Computed values

compound; space group; functional; result
SrIr4Bi12; Im-3; r2SCAN+rVV10; density of states at the Fermi level with spin-orbit coupling 0.29 per eV per atom
Pr2O2S; P-3m1, #164; r2SCAN; "ratio of bulk modulus to shear modulus 1.94; longitudinal sound velocity v_L 5.62 km/s; transverse wave speed c_T 3.11 km/s; mean acoustic wave velocity 3.46 km/s; Θ_D 385 K; κ_L,min 0.92 W/m·K"
LaSeF; P63/mmc, #194; r2SCAN+rVV10; "number of electrons in occupied 5d states per La atom 1.4; VBM-referenced center of mass of the occupied La 5d partial DOS -2.80 eV; number of electrons in occupied 4f states per La atom 0.2; VBM-referenced center of mass of the occupied La 4f partial DOS -1.79 eV; number of electrons in occupied 4p states per Se atom 4.6; VBM-referenced center of mass of the occupied Se 4p partial DOS -1.16 eV"
Cs3PuCl7; Cm; r2SCAN+rVV10; "hole effective mass along a direction 3° from [101] 5.4 m_e; hole effective mass along b 24 m_e; hole effective mass along a direction 3° from [10−1] 44 m_e"
Mg2MnPd6; P42/mnm, #136; r2SCAN; net magnetic moment μ 0.50 Bohr magnetons per atom
La3Fe2Si4; C2/m; r2SCAN; calculated bandgap energy 0.00 eV
HfRuPtGa; I-4m2, #119; r2SCAN; "reflectance trough wavelength 550 nm; reflectance at the dip 47 %"
Pt5Ge; C2/m, #12; r2SCAN; "elastic constant C44 7.9 GPa; elastic constant C55 32.5 GPa; elastic constant C66 81.3 GPa; elastic constant C15 -5.1 GPa; elastic constant C25 -35.9 GPa; elastic constant C35 -19.4 GPa"